B24C5As [Cm] (far pair) was studied in AM05 (remark: doubtful: it includes the strain energy of another functional's geometry), where its interaction energy of the pair (negative for attraction) equals -0.404 eV.
A two-dimensional crystal of O1 S1 Sb2 Se1 [#12] (2L) was studied in r2SCAN+D3(BJ), where its electron affinity equals 3.6 eV.